First-principles data

r2SCAN+U gives FeMn2MoO6 in P1, triclinic a formation energy per atom of -1.90 eV/atom.

r2SCAN meta-GGA gives Na<sub>2</sub>AuBi in F-43m a formation energy per atom of -0.37 eV/atom.

DFT (PBE) predicts that Hf<sub>2</sub>O(BO<sub>3</sub>)<sub>2</sub> in Immm has a formation energy per atom of -2.83 eV/atom.

DFT (PBE) predicts that Ta5PtB2 in I4/mcm has a formation energy per atom of -0.52 eV/atom.

DFT (PBE) gives AgCl<sub>6</sub> in R-3 a formation energy per atom of -0.03 eV/atom.

DFT (PBE) gives Fe<sub>3</sub>Co<sub>4</sub>B in Cmcm a formation energy per atom of -0.10 eV/atom.

r2SCAN+rVV10 gives RbMn<sub>2</sub>ScTe<sub>4</sub> in Fmm2 a formation energy per atom of -0.84 eV/atom.

r2SCAN+U predicts that Pb<sub>4</sub>Fe<sub>3</sub>O<sub>8</sub>Cl in P4/mmm has a formation energy per atom of -1.50 eV/atom.

r2SCAN meta-GGA predicts that BaMgTiO<sub>4</sub> in P6<sub>3</sub> has a formation energy per atom of -3.19 eV/atom.

DFT (PBE) predicts that GdAu<sub>4</sub>In<sub>3</sub> in Im-3m has a formation energy per atom of -0.36 eV/atom.

r2SCAN meta-GGA gives ScTiVMoC4 in P3m1 a formation energy per atom of -0.57 eV/atom.

rev-vdW-DF2 gives monoclinic GeAs in C2/m a formation energy per atom of -0.04 eV/atom.

DFT (PBE) gives Sc<sub>5</sub>NiSi<sub>4</sub> in C2/c a formation energy per atom of -0.76 eV/atom.

r2SCAN meta-GGA gives Gd<sub>2</sub>Pt<sub>15</sub>Cd<sub>3</sub> in R-3m a formation energy per atom of -0.52 eV/atom.

r2SCAN meta-GGA predicts that spinel iron orthogermanate has a formation energy per atom of -1.54 eV/atom.

r2SCAN meta-GGA predicts that LiNiCuAl in F-43m has a formation energy per atom of -0.27 eV/atom.

r2SCAN+U gives LiNiF4 in P21/c a formation energy per atom of -2.34 eV/atom.

r2SCAN+rVV10 gives H<sub>4</sub>P<sub>2</sub>O<sub>7</sub> in P1 (spin-paired calculation) a formation energy per atom of -1.71 eV/atom. Experimentally, H4P2O7 (phase not stated) has a formation enthalpy of -2241 kJ/mol (single crystal, 298.15 K, relative to white phosphorus).

r2SCAN meta-GGA predicts that KCuZnTe<sub>2</sub> in Cccm has a formation energy per atom of -0.64 eV/atom.

r2SCAN meta-GGA predicts that Sc<sub>2</sub>Pd<sub>2</sub>In in P4/mbm has a formation energy per atom of -0.87 eV/atom.

r2SCAN+U gives CsCoCl4 in F222 a formation energy per atom of -1.25 eV/atom.

r2SCAN+rVV10 predicts that TmAgTe2 in P63mc has a formation energy per atom of -1.00 eV/atom.

r2SCAN meta-GGA gives BeGaReO<sub>6</sub> in P2<sub>1</sub> a formation energy per atom of -2.04 eV/atom.

r2SCAN meta-GGA predicts that MnOsO4 in Cmmm has a formation energy per atom of -1.54 eV/atom.

HSE06+D3 gives SrClF (strontium fluoride chloride) in R-3m a formation energy per atom of -3.43 eV/atom.

r2SCAN+U gives CrV<sub>4</sub>O<sub>5</sub> in C2/m a formation energy per atom of -1.97 eV/atom.

DFT (PBE) gives MgGe<sub>2</sub>F<sub>6</sub> in Pnnm a formation energy per atom of -2.59 eV/atom.

DFT (PBEsol) predicts that La<sub>2</sub>U<sub>2</sub>O<sub>9</sub> in P-3m1 has a formation energy per atom of -3.30 eV/atom.

DFT (PBE) predicts that Ca<sub>3</sub>Sc<sub>7</sub>Ge<sub>4</sub>Si<sub>4</sub> in P1 has a formation energy per atom of -0.75 eV/atom.

r2SCAN+rVV10 gives YScSe<sub>3</sub> in Fddd a formation energy per atom of -2.08 eV/atom.

r2SCAN meta-GGA gives Pd3PtPb2Bi2 in Cm a formation energy per atom of -0.27 eV/atom.

r2SCAN meta-GGA gives CuMnWS<sub>4</sub> in P-42c a formation energy per atom of -0.62 eV/atom.